Simulation summary

DFT (PBEsol) predicts that cadmium on the bismuth site in Mg₃Bi in Pm3̄m (dopant: Cd, 12.5%) has a density of states N(E) averaged over approximately EF ± 0.4 eV of 0.386 states/eV per atom. DFT (PBEsol) gives oxygen on the nitrogen site (site 1 of 2) in HfZr₂N₃ in Immm (dopant: O, 6.67%) a density of states N(E) averaged over approximately EF ± 0.4 eV of 0.328 states/eV per atom. AM05 gives FeSiAs in F-43m (remark: doubtful) a density of states N(E) averaged over approximately EF ± 0.4 eV of 0.632 states/eV per atom. DFT-LDA gives a neutral gold antisite on the nickel site in Mn₂NiAuSb₂ in R3m (calculated in a cell of 24 atoms) a density of states N(E) averaged over approximately EF ± 0.4 eV of 0.416 states/eV per atom, a near-EF spin polarization of -16.27 %, a net spin magnetization integrated over the cell of 35.21 μ_B and a largest local spin magnetic moment μ_spin of 4.082 μ_B. GFN1-xTB (tight binding) predicts that bromine on the selenium site (3-fold site) in Chevrel-phase Mo₆InSe₈ (1 in every 16 substituted) has a density of states N(E) averaged over approximately EF ± 0.4 eV of 0.687 states/eV per atom. revPBE+D3(BJ) predicts that a neutral magnesium antisite on the lead site in Mg₄PbP₂As₂ in P4/mmm (calculated in a cell of 36 atoms) (remark: doubtful) has a density of states N(E) averaged over approximately EF ± 0.4 eV of 0.477 states/eV per atom. r2SCAN meta-GGA predicts that 1T-TaS2 in P-3m1 has a density of states N(E) averaged over approximately EF ± 0.4 eV of 0.447 states/eV per atom. DFT (PBEsol) gives copper on the platinum site in tetragonal diplatinum silicide (1 in every 16 substituted) a density of states N(E) averaged over approximately EF ± 0.4 eV of 0.277 states/eV per atom. DFT (PBE) gives a neutral vacant tungsten site in WZrSeTe₃ in P3m1 (calculated in a cell of 24 atoms) a density of states N(E) averaged over approximately EF ± 0.4 eV of 0.642 states/eV per atom. DFT (PBEsol) gives magnesium on the nickel site (4-fold site) in trinickel tetrasulfide in I4₁/amd (1 in every 12 substituted) a density of states N(E) averaged over approximately EF ± 0.4 eV of 0.611 states/eV per atom. r2SCAN meta-GGA gives tantalum on the niobium site in a sheet of NbSSe (biaxial strain ε∥ = +1%, Ta doping level 25%) (remark: doubtful) a density of states N(E) averaged over approximately EF ± 0.4 eV of 0.604 states/eV per atom. optB88-vdW gives antimony on the tungsten site in delta-tungsten mononitride in P6̄m2 (dopant: Sb, 5.56%) a density of states N(E) averaged over approximately EF ± 0.4 eV of 0.423 states/eV per atom.